Co5Fe6Ni (P-3m1), (10-10) slab, 3.4 Å thick film by DFT-HSE06 -> net moment 2.48 μB per atom